[r2SCAN+rVV10] SiH(NMe2)3 adsorbed on amorphous Al2O3 with 7.2 OH per nm², coverage 0.90 per nm², intact (remark: one small patch, and a learned potential made the glass; the surface is metastable, as it has a lower form): Bader charge on the adsorbate (net, positive for electron loss) = 0.07 e, adsorption-induced change in vacuum level, ΔE_vac = -1.14 eV
[r2SCAN+rVV10] bromine adatom on a clean ruthenium (0001) surface, coverage 0.99 per nm²: shortest Br(adsorbate)-Ru(surface) bond length = 2.58 Å
[r2SCAN+rVV10//rev-vdW-DF2] CH₃C adlayer on the Al/Rh-terminated RhAl(110) surface, 1.01 nm² cell (remark: not checked against measurements; at best metastable in rev-vdW-DF2; a forced packing, past saturation): average formation energy per adsorbed species at 11.9 per square nanometre, relative to CH₄ and H₂ in the gas phase = 3.52 eV
[RPBE//rev-vdW-DF2] reaction cyclo[CH(SiH)CHCHCHCH]* → (Cp)* + SiH* on Sc/Si-terminated ScSi(010) (axes c < a < b) (remark: the program warned about an electronic state; the saddle has no imaginary mode on a rigid slab): barrier height from the adsorbed reactant to the transition state = 0.26 eV
[harmonic transition-state theory on r2SCAN+rVV10//rev-vdW-DF2] the reaction HCl* → Cl* + H* on Si-terminated tetragonal MoSi2(112) precovered with 3.2 Cl per nm², 1.24 nm² cell (remark: the same calculation in rev-vdW-DF2 missed its lab check on clean surfaces' barriers; any barrier to entering the layer is left out): log₁₀ of the reaction probability per gas-surface collision at 300 °C, without blocking by the layer = -1.5
[DFT-HSE06] polar Pca2₁ Hf₀.₅Zr₀.₅O₂ containing Pb on 3.12% of cation sites together with compensating O-site vacancies on 1.56% of O sites, stress-free, one quasi-random Zr16Hf15PbO63 cell, single domain, axis 1 the long one and 3 along the polarization as counted from fluorite (remark: not checked against measurements): elastic modulus C44 = 90 GPa, elastic modulus C55 = 80 GPa, elastic modulus C66 = 116 GPa
[scalar-relativistic MP2] isolated neutral V–Sr atom pair, lowest electronic state found, head-on collision, by centre-of-mass energy (remark: not checked against measurements; less sure, as one determinant describes the pair poorly): r_min at 3 eV = 1.897 Å, r_min at 30 eV = 1.326 Å
[RPBE ΔSCF on r2SCAN+rVV10 geometries] Mo(110)-(2×1)-O (θ = 1/2, 3-fold hollow sites), O atom (in C5MoO5; bonded to C, and to Mo of the surface; O-C 1.18 Å, O-surface Mo 2.46 Å) of reacted Mo(CO)6 (split into C5MoO5 (on Mo and O) and CO (on Mo)), coverage 0.89 per nm² (remark: its lab check passed, but had no case like this; other products may be lower): O 1s BE (vs. EF, one-point calibration to experiment) = 531.87 eV
[HSE06-D3//r2SCAN+rVV10] GaCl₃ on an a-HfO₂ surface with an OH density of 6.7 nm⁻², coverage 0.84 per nm², intact (remark: not checked against measurements; one small patch, and a learned potential made the glass; counts from the monomer, though the vapour can be largely dimers; a bond of the surface opens): E_ads (negative for stable adsorption) = -2.53 eV
[DFT-r2SCAN] chlorine incorporated in place of oxygen in an amorphous oxide of In, Ga and Zn in the atomic ratio 1:4:1, at an O site originally bonded to Ga at 1.91 Å, Zn at 1.92 Å, In at 2.44 Å, Fermi level at the conduction band minimum, against ½Cl2 and ½O2 (remark: a learned potential made the glass; not checked against measurements; one site in one model): formation energy in charge state +1 = 1.09 eV
[harmonic transition-state theory on optB88-vdW//rev-vdW-DF2] cleavage of hydrogen from surface-bound CHCHCHCHCH, with CHCHCCHCH and H both staying adsorbed, on θ-CuAl₂(001) terminated by aluminum (remark: the same calculation in rev-vdW-DF2 missed its lab check on barriers): base-10 logarithm of the forward reaction rate constant in s⁻¹ at 200 °C = 3.3, base-10 logarithm of the forward reaction rate constant in s⁻¹ at 300 °C = 5.1, base-10 logarithm of the forward reaction rate constant in s⁻¹ at 400 °C = 6.4, log10 of the reverse rate constant in s⁻¹ at 300 °C, per site at unit coverages = 4.1
[ωB97X-D3(BJ)] gas-phase conversion of MoO₂Br₂ to MoO₂(SiH₃)Br via silylation by Si₂H₆ with release of SiH₃Br (remark: a species has a lower, rearranged form): ΔSr(T = 298 K, P = 1 bar) = 15.2 J/(mol K), reaction zero-point energy change ΔE_ZPE = 0.8 kJ mol⁻¹
[DFT-r2SCAN] amorphous indium-gallium oxide (3:1 In:Ga), O atom (bonded to 2 In and 1 Ga; 2.70 Å from the defect) at an O vacancy (charge 0; the missing O was bonded to 2 In and 2 Ga; nearest metals Ga at 1.8 Å, In at 1.9 Å, Ga at 2.2 Å, In at 2.7 Å and Ga at 3.3 Å) (remark: such values missed their lab check; a learned potential made the glass; it may ionize in a larger cell): C_Q (e²qQ/h) of ¹⁷O = 4.17 MHz, EFG tensor asymmetry = 0.35
[detailed balance with unit sticking on optB88-vdW//rev-vdW-DF2] surface-bound SiH₃Cl on silicon-terminated NbSi₂(10-12) (remark: the same calculation in rev-vdW-DF2 missed its lab check on binding energies; some starts fell apart, so it may be short-lived): log10 of the desorption rate constant in s⁻¹ at 200 °C = 7.9, log10 of the desorption rate constant in s⁻¹ at 300 °C = 9.4, log10 of the desorption rate constant in s⁻¹ at 400 °C = 10.4
[r2SCAN ΔSCF on HSE06 geometries] SiO2 on Si(001) (model 2), O atom (bonded to 2 Si at 1.59 to 1.84 Å with an angle of 90°; 0.0 Å from the defect's centre; 2.6 Å into the amorphous SiO2 from the interface) at an O dangling bond (backed by one Si) (charge -1; 2.6 Å into the amorphous SiO2 from the interface) in a stack (remark: atoms' shifts narrowly missed their lab check; one small model of the interface): core-level shift (CLS) of O 1s from its mean binding energy inside the pristine (defect-free) amorphous SiO₂ = -3.20 eV
[HISS] an O vacancy near the interface of amorphous HfO2 on amorphous Al2O3, 0.5 Å into the amorphous HfO2 from interface 2, at a site bonded to 1 Al + 3 Hf, Fermi level at the VBM of amorphous HfO2, against O2 molecules (remark: one site in one model; not converged with the cell's size; a lower structure may be missing; not checked against measurements): defect formation energy in charge state +2 = -2.63 eV
[ωB97X-D3(BJ)] gaseous FeI3, name: iron triiodide: net atomic charge of iron in the Hirshfeld scheme = 0.31 e, Hirshfeld charge per I atom = -0.10 e, Hirshfeld spin population on the Fe atom = 3.90, unpaired spin population on each iodine from Hirshfeld analysis = 0.37
[DFT-PBEsol] C on the Si site at the (011) twin boundary in C54 TiSi₂, one solute atom per 1.13 nm², with a the shortest axis and c the longest (remark: not checked against measurements; the fracture surfaces are metastable): free-surface minus interface segregation energy per solute atom (Rice-Wang, negative = embrittling), with the most stable site on either fracture surface = -2.00 eV
[PBEsol ΔSCF on HSE06 geometries] Hf0.5Zr0.5O2/SiO2 on Si(001), Si atom (bonded to 4 Si at 2.35 to 2.37 Å; 7.2 Å into the Si from the Si/SiO2 interface at the channel's upper face) in a stack (remark: atoms' shifts narrowly missed their lab check; one small model of the interface; the frozen core made Si's shifts 12% too large in test molecules): core-level shift (CLS) of Si 2p from its mean binding energy at interior sites of the silicon layer = 0.00 eV, Si 2p XPS shift (initial-state part, referenced to the average peak position inside the Si) = 0.00 eV, core-hole screening contribution to the Si 2p shift with respect to the average line inside the elemental silicon = 0.00 eV
[RPBE//r2SCAN+rVV10] GaN(0001), with three F for every four top Ga atoms, etch step *GaF2 + HCl(g) → *GaF2-Cl + H (on 1 N) (HCl splitting its H-Cl bond), 1.05 nm² cell (remark: not checked against measurements; other bonds change too; the polar slab has an unscreened field): ΔE_rxn (separated reactants → product) = -0.27 eV
[DFT-HSE06] an O vacancy near the interface of amorphous HfO2 on amorphous InGaZnO4, 6.4 Å into the amorphous InGaZnO4 from interface 1, at a site bonded to 1 Ga + 2 In + 1 Zn (remark: one site in one model): M_tot (spin) for charge state +1 = 1 μB, shortest Zn-In distance across the vacancy in charge state +1 = 3.14 Å, largest Hirshfeld atomic magnetic moment, on Zn, in charge state +1 = 0.34 μB
[B2GP-PLYP-D3(BJ)//ωB97X-D3(BJ)] gas-phase ion-pair formation e⁻ + Ir(thd)(CO) → Ir(thd)⁻ + CO⁺ + e⁻, thd: 2,2,6,6-tetramethyl-3,5-heptanedionato (remark: not checked against measurements; a ground state's spin is unsure; spin-contaminated): 0 K thermochemical limit for the reaction = 16.71 eV
[r2SCAN+SOC] anti-rutile Ti₂N (remark: not checked against measurements): total Fermi surface area, summed over both spins = 23.7 Å⁻², average Fermi velocity = 4.09 ×10⁵ m/s, g(EF), electronic density of states per atom at the Fermi level = 0.454 states/(eV atom)
[r2SCAN-D4//ωB97X-D3(BJ)] gas-phase dissociative electron attachment e⁻ + ScH(OMe)2 → ScH(OMe)⁻ + OCH3 (remark: not checked against measurements): 0 K thermochemical limit for the reaction = 4.18 eV